PtSnTe3S (P3m1), +0.5% uniaxial strain parallel to [11-20] | r2SCAN+rVV10 | mean atomic volume: 26 A^3/atom
Fr2LuAgI5Br (I4mm) | OFR2 | mean atomic volume: 40 A^3/atom